Simulation summary

PBEsol run on NaMg2AlSe4 (I-42m) finished: computed VBM–CBM gap = 2.43 eV